Compound; Space group; Case; Theory; Magnetization M [μ_B/atom]; experimental value
Al2 Co3 La1; P6/mmm, no. 191; -; WC; 0.11; -
NiPt; Pm-3m; on the lattice of NiAl; LAK; 0.65; unstrained NiPt (disordered, Fm-3m): saturation moment per atom = 0.25 μB (disordered, vibrating sample magnetometer)
Co3 Fe2 Mn1; P4/mmm, no. 123; under biaxial strain of -2.4% in the (110) plane; DFT (r2SCAN); 2.33; -
Hf2 N4 Ti1 V1; Pmm2, no. 25; -; DFT (PBEsol); 0.06; -